When amorphous In–Zn mixed oxide, In:Zn = 1:5 in at.% is calculated with HISS (remark: a learned potential made the glass; larger cells give narrower gaps), the calculated E_g (incl. band tails) is 2.93 eV.
When amorphous Ga-Zn oxide (Ga:Zn = 1:5) is calculated with G₀W₀@r2SCAN (remark: a learned potential made the glass; larger cells give narrower gaps), the calculated E_g (incl. band tails) is 3.00 eV.